Simulation summary

Formula & Space group & Case & Functional & Result \\
\hline
Rb3SiH7 & P4/mbm & - & DFT-r2SCAN & volume per atom 15.8 Å^3/atom \\
PdSn3 & Cmce & - & OFR2 & density of states within about 0.4 eV of the Fermi energy 0.377 states/eV per atom \\
Ti3Cr2C2N3 & I4mm & at 4 GPa & PET-OMat-S (machine-learned potential) & volume per atom 9.3 Å^3/atom \\
TaW2 & Fd-3m & - & RPA@r²SCAN & ΔHf 0.10 eV/atom \\